Calculated properties

compound, symmetry, case, method, remark, result
diffusion of the pair of substitutional Cl and a vacancy on Si sites along the coincidence interface of Si-terminated CoSi2(111) with β-Si3N4(0001), -, "matched at 4:1 surface cells, rotated by 0°, Si3N4 strained by -1.2% and -1.2%", RPBE, "the same calculation in r2SCAN missed its lab check; an idealized interface; depends on the coverage, as the cell is narrow", "migration barrier (along [-101]) 2.33 eV; migration barrier (along [1-21]) 2.33 eV; migration barrier in the easiest direction minus the bulk's 0.72 eV; migration barrier in the easiest direction minus the bulk's, plus the segregation energy -0.74 eV"
diffusion of the pair of substitutional Al and a vacancy on Ni sites in bulk MnP-type NiSi, -, -, RPBE, not checked against measurements; a path might leave an antisite behind, migration barrier 1.96 eV
TiSi2, Cmcm, "diffusion of interstitial zinc, axes a < c < b", r2SCAN meta-GGA, not checked against measurements, migration barrier (along [100]) 1.61 eV; migration barrier (within the (010) plane) 1.63 eV; migration barrier (in all three dimensions) 2.56 eV; solution energy at the highest saddle (against bulk Zn) 5.19 eV
RuAl, Pm-3m, "vacancy-assisted palladium migration, starting from Pd_Al + V_Al, lowest-energy pair with Pd moved to the Ru site", optB86b-vdW on r2SCAN geometries, "not checked against measurements; a structure wasn't relaxed in its final electronic state; a lower, disordered structure isn't counted; an upper bound; activation energies built on it missed their lab check", migration barrier (in all three dimensions) 3.17 eV; top of the highest hop in which the guest moves (above the lowest guest-vacancy pair) 1.07 eV